First-principles data

When trigonal Co<sub>2</sub>Cd<sub>2</sub>Ge (space group P-3m1, no. 164) is calculated with SevenNet-0 (machine-learned potential) (remark: without LO-TO splitting), the highest zone-center phonon is 201 cm-1.